DFT results

clean (111) surface of copper, reaction RuCpEt(CO)2 → Ru(C5H5)(CO)2* + Et* (RuCpEt(CO)2 = dicarbonyl(cyclopentadienyl)(ethyl)ruthenium), supercell area of 0.88 nm²; r2SCAN+rVV10 (remark: the saddle may be that of another motion); Bader charge of the reacting Cu atom at the transition state 0.11 e; Bader charge of the reacting Ru atom at the transition state 0.76 e; Bader charge of the reacting C atom at the transition state -0.23 e
reaction Sc(CH3NCH2)(N(CH3)2)2* → Sc(N(CH3)2)2* + CH3NCH2* on Al/Sc-terminated Al3Sc(111); rev-vdW-DF2 (remark: this method missed its lab check); activation barrier from the adsorbed reactant 0.42 eV
glassy InGaZnO$_4$, O atom (bonded to 3 Ga; 2.96 Å from the defect) at interstitial H (charge +1; as a hydroxyl; nearest metals Ga at 2.4 Å, Ga at 2.5 Å, Zn at 2.7 Å, Ga at 3.0 Å and Ga at 3.1 Å); r2SCAN (remark: such values missed their lab check; a learned potential made the glass); quadrupole coupling C_Q of ¹⁷O 4.65 MHz; field-gradient asymmetry η 0.54
α-cristobalite SiO$_2$(101) with 4.9 Q3 silanols (single Si-OH) per nm², reaction O-H* + SiH4 → O-SiH3* + H2 (first ligand exchange), surface supercell of 1.63 nm²; r2SCAN+rVV10; length of the new Si-O bond in the product 1.62 Å
adsorbate-free cubic-phase TaN(100) with structural distortion, F atom (in F6Mo; bonded to Mo, and to Ta of the surface; one of 4 alike) of reacted MoF6 (split into F5Mo (on N and Ta) and F (on Ta)), adsorbate coverage of 0.65 per nm²; r2SCAN ΔSCF on r2SCAN+rVV10 geometries (remark: not checked against measurements; the thin slab distorts; the surface is metastable, as it has a lower form; the slab is probably too thin, so it may be 0.4 eV off; other products may be lower); core-level F 1s binding-energy shift (relative to F bonded to Mo in gaseous MoF6, after adding the adsorbate-free surface's work function) -5.13 eV; initial-state part of the F 1s shift (relative to F bonded to Mo in gaseous MoF6, after adding the adsorbate-free surface's work function) -2.89 eV; final-state (screening) part of the F 1s shift (relative to F bonded to Mo in gaseous MoF6, after adding the adsorbate-free surface's work function) -2.24 eV
tungsten disilicide (WSi$_2$) [I4/mmm], shear displacement by [100] across the (011) plane, interplanar spacing at the slip plane 0.97 Å, 2% biaxial tensile strain in the slip plane; PBEsol on r2SCAN geometries (remark: not checked against measurements); unstable stacking fault energy (relaxed only along the normal) 1994 mJ/m²
single Ru atom on free-standing monolayer 1H-WSe$_2$ with one Se of the top layer substituted by O; rev-vdW-DF2 on r2SCAN+rVV10 geometries (remark: the same calculation in r2SCAN+rVV10 missed its lab check; a lower state that displaces an atom of the sheet isn't counted); binding energy (at its deepest site, against the free atom, positive if bound) 3.10 eV; energy relative to an adatom on the pristine sheet (at its deepest site) -0.60 eV
rearranged form of hydroxylated hexagonal La2O3(0001), with OH, after replacing 5.0 OH per nm² by F, reaction OH(surface) + HF(g) → F(surface) + H2O(g), 1.20 nm² cell; r2SCAN+rVV10 (remark: not checked against measurements); mean reaction energy (from zero up to this coverage) -0.87 eV; mean reaction energy (from 2.5 per nm² up to this coverage) -0.81 eV
pair of neutral Sr and Ag atoms in vacuum, lowest electronic state found, unrestricted calculation; scalar-relativistic r2SCAN; expectation value of S² (1.3 Å apart) 0.76; expectation value of S² (1.4 Å apart) 0.76; expectation value of S² (1.5 Å apart) 0.76; expectation value of S² (1.6 Å apart) 0.75; expectation value of S² (1.8 Å apart) 0.76; expectation value of S² (2 Å apart) 0.76
alpha-alumina [R$\bar{3}$c], N$_\text{O}$-N$_\text{O}$ complex, charge +1, spin 1/2, about C1 symmetry, nucleus: O with 4 Al at 1.83 to 2.03 Å, 2.87 Å from the atom with the most spin; r2SCAN on HSE06 geometries (remark: in a test radical the isotropic part was over 25% off the all-electron value); isotropic ¹⁷O hyperfine coupling a -7.31 MHz; axial ¹⁷O hyperfine coupling b (A∥ = a + 2b) -3.23 MHz
the Σ11 (77-1)/(-5-57)[1-10] asymmetric tilt grain boundary in rock-salt TiN; r2SCAN (remark: not checked against measurements); grain boundary energy 2.447 J/m²; excess volume per area 0.51 Å
Si(111) capped by a monolayer of H, one on each topmost Si, etch step (*Si)SiCl3 + HF(g) → *SiH + SiCl3F(g) (HF breaking the last Si-Si back bond), cell area 1.15 nm²; RPBE//r2SCAN+rVV10 (remark: not checked against measurements); adsorption energy before reaction (negative if bound) -0.01 eV; reaction energy (from the separated reactants to the separated products) -1.42 eV; reaction energy (from the separated reactants to the adsorbed products, before desorption) -1.37 eV; desorption energy of the gaseous product -0.05 eV